Computed values

Within HSE06 hybrid DFT, Pa₄HfV₄Si₃O₂₈ (R3, #146) is found to have a computed band gap of 4.53 eV. Within HSE06 hybrid DFT, barium samarium palladium oxide (BaSm₂PdO₅) (P4/mbm, #127) (remark: 4f levels left out) is found to have a computed band gap of 4.03 eV.